| crystal | symmetry | system | theory | surface energy γ [J m⁻²] |
|---|---|---|---|---|
| (101̄0)-oriented Nd₃BeAlSe₃S₄ surface | P6₃mc | - | r2SCAN | 0.52 |
| (112̄0)-oriented InMo(PO₄)₃ surface | R3̄ | - | r2SCAN | 0.90 |
| (111)-oriented KTcO₄ surface | Pbcn | - | r²SCAN+rVV10 | 0.26 |
| (010)-oriented RuSiAsP surface | Pnma | - | r2SCAN | 1.54 |
| Sr3PbSe4 | Pm-3m | (110) surface | r²SCAN+rVV10 | 0.67 |
| Sc4N3 | R-3m | (01-18) surface | r2SCAN | 1.36 |
| Co2NiSi | F-43m | (331) surface | r2SCAN | 2.06 |
| (011̄3)-oriented Pd₄CuAg surface | P3̄m1 | - | r2SCAN | 1.48 |